Calculated properties

Calculations on the CrB-type manganese monoboride(001) surface (4.4 Å thick film) with HSEsol (remark: doubtful: it includes the strain energy of another functional's geometry) yield a surface energy σ of 2.9 J m-2.
With r2SCAN+SOC, we obtain for the (101) surface of HfPd4Zn5 in P4/mmm (6.0 Å film) (remark: doubtful: it includes the strain energy of another functional's geometry) a surface energy σ of 1.7 J m-2.
Calculations on the Hf4AlC2Se(11-20) surface in P-6m2 (8.3 Å thick film) with vdW-DF3-opt1 (remark: doubtful: it includes the strain energy of another functional's geometry) yield a surface energy σ of 2.4 J m-2.
With vdW-DF3-opt2, we obtain for the (001) surface of RhSb2 in P21/c (9.0 Å film) (remark: doubtful: it includes the strain energy of another functional's geometry) a surface energy σ of 1.1 J m-2.
Calculations on the HfPo(001) surface in Fm-3m (8.9 Å thick film) with GAM yield a surface energy σ of -0.1 J m-2.
With DFT-LDA, we obtain for the iridium diboride(001) surface in Pmmn (8.0 Å thick film) (remark: doubtful: it includes the strain energy of another functional's geometry) a surface energy σ of 2.9 J m-2.
With HSE12s, we obtain for the Nb2Si(101) surface in I4/mcm (9.8 Å thick film) (remark: doubtful: it includes the strain energy of another functional's geometry) a surface energy σ of 2.6 J m-2.
With r2SCAN+D4, we obtain for the In6N3PAs2(10-10) surface in P31m (17.3 Å thick film) a surface energy σ of 0.2 J m-2.
With r2SCAN meta-GGA, we obtain for the potassium bismuth sulfide(10-10) surface in P-3m1 (14.0 Å thick film) a surface energy σ of 0.3 J m-2.
With TM, we obtain for the palladium silicide(100) surface in P4/nmm (7.4 Å thick film) (remark: doubtful: it includes the strain energy of another functional's geometry) a surface energy σ of 1.7 J m-2.
With r2SCAN meta-GGA, we obtain for the MoNi2Al(110) surface in P4/mmm (7.6 Å thick film) a surface energy σ of 2.2 J m-2.
Calculations on the Sc4CS3(100) surface in I4/mmm (7.6 Å thick film) with DFT (PBEsol) yield a surface energy σ of 0.7 J m-2.